DFT results

GFN1-xTB (tight binding) predicts that a substitutional P impurity at the C site (site 1 of 4) in ordered Si<sub>3.5</sub>Ge<sub>1.5</sub>C<sub>2</sub> [P1] (on 1 of 8 sublattice sites) has a DOS within ~0.4 eV of E<sub>F</sub> of 0.194 states/eV per atom. DFT-PBEsol predicts that FeCo<sub>5</sub>Al<sub>6</sub> [Cmmm] has a DOS within ~0.4 eV of E<sub>F</sub> of 0.433 states/eV per atom, a VRH shear modulus G of 135.4 GPa, an E<sub>VRH</sub> of 329.8 GPa, a ν<sub>VRH</sub> of 0.218, a longitudinal wave velocity of the polycrystalline aggregate of 7.721 km s⁻¹ and an aggregate shear-wave velocity V<sub>S</sub> of 4.637 km s⁻¹. DFT-HSE06 gives Zn substituting for Al in Ru3CuAl4 [P4/mmm] (6.25% Zn) a DOS within ~0.4 eV of E<sub>F</sub> of 0.274 states/eV per atom. DFT-r2SCAN predicts that Pt substituting for Ni in IrNi2Sb6 [P-31m] (1 in 6) has a DOS within ~0.4 eV of E<sub>F</sub> of 0.305 states/eV per atom. DFT-r2SCAN gives a substitutional Ta impurity at the Rh site in L12 NbRh<sub>3</sub> (Ta doping level: 16.7%) a DOS within ~0.4 eV of E<sub>F</sub> of 0.626 states/eV per atom. DFT-r2SCAN gives a neutral As-on-Sc antisite in ScAsTe [P4/nmm] (24 atoms per supercell) (remark: doubtful) a DOS within ~0.4 eV of E<sub>F</sub> of 0.274 states/eV per atom. DFT-HSE06 predicts that the neutral La vacancy (site 2 of 2) in La<sub>3</sub>Rh<sub>9</sub>P<sub>2</sub> [P-3m1] (28 atoms per supercell) has a DOS within ~0.4 eV of E<sub>F</sub> of 0.592 states/eV per atom. DFT-r2SCAN predicts that YPdGe<sub>2</sub> [P2<sub>1</sub>/m] has a DOS within ~0.4 eV of E<sub>F</sub> of 0.322 states/eV per atom. DFT-HSE06 gives a neutral Ag vacancy (site 2 of 3) in Sr2Ag4SnGe3 [P-4m2] (30-atom cell) a DOS within ~0.4 eV of E<sub>F</sub> of 0.403 states/eV per atom. r2SCAN+SOC gives a substitutional Ga impurity at the B site in V<sub>5</sub>BGe<sub>3</sub> [P6<sub>3</sub>/mcm] (on 1 of 4 sublattice sites) a DOS within ~0.4 eV of E<sub>F</sub> of 0.705 states/eV per atom. r2SCAN+rVV10 gives the neutral Ni vacancy (site 2 of 3) in Ni<sub>3</sub>Cu [I4/mmm] (32 atoms per supercell) a DOS within ~0.4 eV of E<sub>F</sub> of 1.060 states/eV per atom, a spin polarization P close to the Fermi level of -68.11 %, a net μ<sub>spin</sub> per cell of 13.96 μ_B and a largest single-site spin moment (m<sub>max</sub>) of 0.750 μ_B. DFT-r2SCAN gives a substitutional Ni impurity at the Ir site in B2 IrAl (on 1 of 16 sublattice sites) (remark: doubtful) a DOS within ~0.4 eV of E<sub>F</sub> of 0.274 states/eV per atom. TM gives Sr<sub>2</sub>TaNbO<sub>6</sub> [P4/mmm] a DOS within ~0.4 eV of E<sub>F</sub> of 0.249 states/eV per atom. r2SCAN+rVV10 gives Hf<sub>2</sub>Pd<sub>2</sub>Te<sub>7</sub>Cl [C2/m] (closely spaced impurity pair) a DOS within ~0.4 eV of E<sub>F</sub> of 0.391 states/eV per atom and a pair interaction energy E<sub>int</sub> (negative values indicate attraction) of -0.161 eV. r2SCAN+SOC predicts that a substitutional Zn impurity at the Al site in La<sub>2</sub>PtAl<sub>3</sub> [R-3m] (on 1 of 12 sublattice sites) has a DOS within ~0.4 eV of E<sub>F</sub> of 0.534 states/eV per atom. SOGGA gives a substitutional Ag impurity at the Pt site (next to 6 Al, 2 Ni and 4 Pt) in Pt<sub>3</sub>NiAl<sub>2</sub> [C2/m] (on 1 of 18 sublattice sites) a DOS within ~0.4 eV of E<sub>F</sub> of 0.386 states/eV per atom.